Calculated properties

## Ag4RhCu (space group I422)
GGA-PBEsol results
formation enthalpy: 0.28 eV/atom

## Sb2SO6 (space group C2/c)
HSE06 hybrid DFT results
conduction-band effective mass: 1.08 m0

## La2BiSb2 (space group Immm)
GGA-PBEsol results
ΘD (elastic): 207.7 K

## half-Heusler ZrRhSb
r2SCAN meta-GGA results
volume: 20.8 Å3/atom